DFT results

CsMnInBr4 in P21/m was studied in r2SCAN+U+rVV10, where its a-axis electron effective mass equals 0.52 m_e, its electron mass parallel to the b-axis equals 0.76 m_e and its me* (⊥ ab) equals 14 m_e.
Within r2SCAN+rVV10, BaFSe in C2/m is found to have a stiffness coefficient c11 of 82.4 GPa, a stiffness coefficient c12 of 29.3 GPa, a stiffness coefficient c13 of 38.2 GPa, a stiffness coefficient c22 of 92.3 GPa, a stiffness coefficient c23 of 33.5 GPa and a stiffness coefficient c33 of 55.6 GPa.
Within r2SCAN meta-GGA, ScPtAu2 in I4/mmm is found to have a D(EF) of 0.41 per eV per atom.
Within r2SCAN meta-GGA, Co5P3Tm in Pnma is found to have a largest sphere-integrated spin magnetic moment (4f moments omitted) of 1.39 μB and an energy of the lowest competing magnetic order relative to the lowest altermagnetic order of -1.5 meV per magnetic atom.
Within HSE06 hybrid DFT, IrNb3S8 in C2/c is found to have a calculated band gap including spin-orbit coupling of 0.00 eV.
Within r2SCAN meta-GGA, Al3GaLa4 in Pmm2 is found to have a formation energy per atom of -0.48 eV/atom.
Within r2SCAN meta-GGA, Al3La2Rh in P6_3/mmc is found to have a minimum rhodium–aluminum bond distance d_min of 2.69 angstrom and a minimum lanthanum–aluminum bond distance d_min of 3.23 angstrom.
Within r2SCAN meta-GGA, Ni8P2S in C2/m is found to have an atomic volume of 10.9 Å³ per atom.